At the HSE06-D3//r²SCAN+rVV10 level, BuOH adsorbed on dried amorphous SiO2, with strained, exposed Si and 1.4 free OH per nm² (coverage 0.69 per nm², intact) (remark: the same calculation in r2SCAN+rVV10 missed its lab check; one small patch, and a learned potential made the glass; the surface is metastable, as it has a lower form) shows an adsorption energy, defined as E(adsorbate/surface) − E(surface) − E(free adsorbate) of -1.59 eV.